r2SCAN gives lithium hexahydroxoplatinate(IV) (No. 14) an electron mass (along b) of 1.1 m_e and an electron mass (along a) of 1.6 m_e. r2SCAN+rVV10 predicts that C7H8O2 (P21/c) has an electron mass (along b) of 8.3 m_e and an electron mass (at 11° from the normal to the bc plane) of 17 m_e. r2SCAN+rVV10 gives SiS2 (P21/c) an electron mass (along a) of 0.29 m_e, an electron mass (along b) of 1.6 m_e and an electron mass (along c) of 14 m_e. r2SCAN+U predicts that CoF9Ni2Tl3 (No. 164) has an electron mass (in the ab plane) of 1.2 m_e and an electron mass (along c) of 1.7 m_e. r2SCAN+rVV10 predicts that C8H8N4O2 (No. 2) has an electron mass (at 16° from [110]) of 2.1 m_e and an electron mass (at 7° from c) of 4.8 m_e. r2SCAN gives MnNaSe3V (No. 11) an electron mass (at 5° from c) of 2.4 m_e, an electron mass (along b) of 3.1 m_e and an electron mass (at 5° from the normal to the bc plane) of 6.4 m_e. r2SCAN predicts that MgP2 (No. 64) has an electron mass (along b) of 0.18 m_e, an electron mass (along c) of 0.25 m_e and an electron mass (along a) of 0.26 m_e. r2SCAN+rVV10 gives NbSSe3Tl3 (No. 160) an electron mass (in the ab plane) of 1.1 m_e and an electron mass (along c) of 2.4 m_e.